[rSCAN] AuNbTiMn (space group P4mm, No. 99): net magnetic moment μ = 0.69 μB/atom